Calculations on a nearest-neighbor N(O)–Mg(Zr) pair in m-ZrO2 with DFT-HSE06 (remark: Mg_Zr–N_O(+5) has rearranged away from the named sites; Mg_Zr–N_O(+5) may not be converged; the host may rearrange around Mg_Zr(+2)) yield an Eb (Fermi level at the host's own trapped hole's level, positive = bound) of 2.58 eV.
With DFT-HSE06, we obtain for a nearest-neighbor W(Hf)–La(Hf) pair in monoclinic HfO2 (remark: some electrons of La_Hf–W_Hf(-4) may be the host's own; some electrons of W_Hf(-3) may be the host's own) an Eb (La(Hf) (q = -1) + W(Hf) (q = -3) -> (La(Hf)–W(Hf)) (q = -4), positive = bound) of 0.02 eV.
With DFT-r2SCAN, we obtain for a nearest-neighbor K(i)–C(O) pair in alpha-quartz SiO2 (remark: C_O–K_i(+3) may not be converged; the host may rearrange around C_O–K_i(+3)) an Eb (C(O) (q = +2) + K(i) (q = +1) -> (C(O)–K(i)) (q = +3), positive = bound) of -1.09 eV.